At the PET-OMat-S+D3(BJ) (machine-learned potential) level, LiMgH3 (space group R-3) (remark: without LO-TO splitting) shows a top optical phonon of 1298 cm⁻¹.

According to r2SCAN, CsKMoOF5 (space group Imm2) has an energy of formation of -2.89 eV per atom.

According to PBEsol, CoNi4 (space group I4/m) has a net moment of 0.83 μB per atom.

According to WC, Pb_Ti in cubic TiAl3 (1 in 8) has a density of states within about 0.4 eV of the Fermi level of 0.572 states/eV per atom.

At the PBEsol level, the Ag2In3 (100) surface (space group C2/m) (4.5 Å film) (remark: doubtful) shows a density of states within about 0.2 eV of the Fermi level of 0.468 states/eV per atom.

According to r2SCAN, the (100) surface of ScIrGa (space group Pnma) (12.6 Å film) has a density of states within about 0.2 eV of the Fermi level of 0.602 states/eV per atom.

According to HSE06, Sn_V in CV2 (space group P-3m1) (5.56% Sn) (remark: doubtful: the average over energy may be far from the value at the Fermi level itself, and can even change the other way) has a density of states within about 0.4 eV of the Fermi level of 0.359 states/eV per atom.

According to r2SCAN+rVV10, neutral Vac_Te (site 2 of 2) in Co3Te4 (space group R-3m) (28-atom cell, Co-rich) (remark: doubtful) has a defect formation energy of 1.00 eV.

At the HSE06 level, the (10-10) surface of ScHfP2 (space group R-3m) (6.4 Å film) shows a work function of 4.03 eV.

According to MGGAC, neutral Vac_Pt (site 5 of 5) in MgHfPt14 (space group P4/mmm) (32-atom cell) has a density of states within about 0.4 eV of the Fermi level of 0.906 states/eV per atom.

According to r2SCAN, Co_V in Zn3V2O8 (space group Cmce) (1 in 4) has a lattice constant a of 6.068 Å, a lattice constant b of 11.53 Å, a lattice constant c of 8.186 Å, a mean distance from the doped site to its 4 nearest neighbours of 1.755 Å and a change in volume per atom of -0.543 %.

According to MACE-MPA-0 (machine-learned potential), neutral Vac_Bi in TmBi2O4Cl (space group P4/mmm) (32-atom cell, from the pure elements) has a defect formation energy of 5.57 eV.

At the PBEsol level, Zn_Al (site 3 of 3) in Sr2Au3AgAl4 (space group C222) (1 in 12) shows a density of states within about 0.4 eV of the Fermi level of 0.483 states/eV per atom.

According to r2SCAN, neutral Va_Li in Li2BaMnV2O8 (space group P-3) (42-atom cell) has a mean outward shift of the defect site's first shell of neighbours of 0.185 Å and a largest shift of a host atom of 0.222 Å.

According to HSE06, the (101) surface of La5In3 (space group I4/mcm) (8.3 Å film) has a theoretical band gap of 0.00 eV.

At the HSE06 level, neutral Vac_Au in Sc4AuSe3 (space group P2/c) (32-atom cell, from the pure elements) (remark: doubtful: it includes the strain energy of another functional's geometry) shows a defect formation energy of 1.94 eV.

At the r2SCAN level, N_S in Ta14AuS2 (space group R-3) (1 in 4) (remark: doubtful) shows a substitution energy of 0.70 eV.

At the PBEsol+D3(BJ) level, neutral Vac_Se (site 3 of 3) in In4Ga2Te3Se3 (space group P3m1) (36-atom cell, from the pure elements) (remark: doubtful: it includes the strain energy of another functional's geometry) shows a defect formation energy of 2.74 eV.

According to rMS-RPBEl, CeTiGe (space group P4/nmm) has a density of states within about 0.2 eV of the Fermi level of 1.697 states/eV per atom, a spin polarisation near the Fermi level of 53.05 % and a largest spin moment on one atom of 0.820 μB.

According to HSE06, neutral In_Hf in Hf2Zr2Co2In5 (space group P2/m) (33-atom cell) has a density of states within about 0.4 eV of the Fermi level of 0.360 states/eV per atom.

At the HSE06 level, Cu3Sc2AlSiSe8 (space group P-4) shows a theoretical band gap of 2.32 eV.

According to r2SCAN+D3(BJ), neutral Te_Zr in HfZr2NbTe8 (space group P-1) (24-atom cell) has a mean outward shift of the defect site's first shell of neighbours of 0.064 Å and a largest shift of a host atom of 0.107 Å.

According to HSE06, the InGaAl2P4 (100) surface (space group I-42m) (8.4 Å film) has a theoretical band gap of 1.72 eV.

At the PBEsol level, the PtPd3Bi8 (0001) surface (space group R-3) (7.8 Å film) (remark: doubtful) shows a density of states within about 0.2 eV of the Fermi level of 0.415 states/eV per atom.